DFT results

transition-state theory on HSE06-D3(BJ)//r2SCAN+rVV10 gives the reaction Ru(tmm)(CO)3 → Ru(tmm)(CO)2* + CO (Ru(tmm)(CO)3 = tricarbonyl(trimethylenemethane)ruthenium) on methylated amorphous SiO2 (a model of SiOCH), with 2.8 Si-CH3 and 1.4 OH per nm² (1.45 nm² cell, gas at 10 Pa) (remark: r2SCAN+rVV10 missed its lab check on sticking probabilities; one patch of a glass that a learned potential made; the slab may have a lower form; with estimated vibrations) a log10 of the rate constant of the reaction from the adsorbed state in s⁻¹ (250 °C) of -4.7.
transition-state theory on optB88-vdW//r2SCAN+rVV10 predicts that the reaction Hf(MeCp)2Me(OMe) → Hf(MeCp)2(OMe)* + Me* (Hf(MeCp)2Me(OMe) = methoxo(methyl)bis(methylcyclopentadienyl)hafnium) on amorphous HfO2 with 6.7 OH per nm² (1.19 nm² cell, gas at 10 Pa) (remark: r2SCAN+rVV10 missed its lab check on sticking probabilities; a lower path may exist; one patch of a glass that a learned potential made; other bonds change too; with estimated vibrations) has a log10 of the rate constant of the reaction from the adsorbed state in s⁻¹ (250 °C) of -6.0.
transition-state theory on rev-vdW-DF2//r2SCAN+rVV10 gives the reaction [C5HF6O2]* + HfCl4 → Cl* + [C5HF6O2]HfCl3 at a full inhibitor layer of hexafluoroacetylacetone (enol) (bound by Hhfac + NH2* → C5HO2F6* + NH3; 1.7 per nm²), less one molecule per cell, on NH$_2$/NH-terminated amorphous Si$_3$N$_4$ (4.3 NH$_2$/nm², 4.3 NH/nm²) (1.16 nm² slab cell, gas phase at 10 Pa) (remark: not checked against measurements; from a constrained structure, not a true saddle; its edge-sharing tetrahedra may be unusually reactive; one patch of a glass that a learned potential made; other bonds change too; the slab has a lower form; with estimated vibrations) a log10 of the rate constant of the reaction from the adsorbed state in s⁻¹ (250 °C) of -5.7.
transition-state theory on optB88-vdW//r2SCAN+rVV10 predicts that the reaction MoO2Cl2 → MoOCl2* + O* at a full inhibitor layer of butanethiol (bound by BuSH → C4H9S* + ½ H2; 5.7 per nm²), less one molecule per cell, on clean Ru(0001) (1.57 nm² slab cell, gas phase at 10 Pa) (remark: not checked against measurements; from a constrained structure, not a true saddle; the adsorbed precursor is ionized, so this holds only at about one per cell; the inhibitors move aside, over an unknown barrier; the top may be a constrained point on the way into the layer; with estimated vibrations) has a log10 of the rate constant of the reaction from the adsorbed state in s⁻¹ (400 °C) of 7.9.